Compound & Symmetry & Case & Method & Remark & Result \\
\hline
(0 0 1)-oriented orthorhombic WMo surface & No. 47 & film thickness 15.6 Å & PBE & doubtful: it includes the strain energy of another functional's geometry & surface energy 3.0 J/m2 \\
Sb4SeTe5 & P1 & neutral Se interstitial, 30-atom cell, from the pure elements & r²SCAN+D4 & doubtful: it includes the strain energy of another functional's geometry & formation energy 1.7 eV \\
tetragonal lanthanum copper oxyselenide (LaCuOSe) & No. 129 & neutral copper self-interstitial, periodic cell with 32 atoms & PBE & - & largest shift of a host atom 2.059 Å \\
(0 0 1)-oriented monoclinic LiSbS2 surface & No. 15 & film thickness 10.9 Å & PBEsol & doubtful & surface energy 0.3 J/m2 \\
Zn5S4Se & Cm & neutral Zn vacancy (site 5 of 5), 30-atom cell, from the pure elements & PBEsol & - & formation energy 3.9 eV \\
monoclinic TaNbAs2 & No. 8 & - & PET-OMat-S (machine-learned potential) & - & volume 18 Å³/atom \\
elemental rhodium (Rh) & - & - & LDA & - & density of states within about 0.2 eV of the Fermi level 1.262 states/eV per atom; mean Fermi velocity 6.242 10⁵ m/s \\
hexagonal Mg2Sn3O8 & No. 186 & zinc incorporated on the magnesium sublattice (4-fold site), 1 out of 4 & r2SCAN & - & lattice constant a 6.248 Å; lattice constant c 9.322 Å; mean distance from the doped site to its 4 nearest neighbours 2.030 Å; change in volume per atom -0.030 % \\
orthorhombic SiGe & No. 45 & arsenic incorporated on the silicon sublattice, 25% As-doped & GFN1-xTB (tight binding) & doubtful: this method may have relaxed the cell to another structure than the given one & density of states within about 0.4 eV of the Fermi level 0.303 states/eV per atom \\
Sc2MgO4 & Fd-3m & neutral Sc vacancy, 28-atom cell & PBEsol & - & mean outward shift of the defect site's first shell of neighbours 0.232 Å; largest shift of a host atom 0.259 Å \\
(1 0 0)-oriented orthorhombic MgZr2TiBi2 surface & No. 71 & film thickness 4.2 Å & PBE & - & density of states within about 0.2 eV of the Fermi level 1.220 states/eV per atom \\
rhombohedral HfZrNi2Sn2 & No. 160 & neutral nickel vacancy (next to 1 Hf, 4 Sn and 3 Zr), 24-atom supercell, referenced to the pure elements & LDA & - & formation energy 2.3 eV \\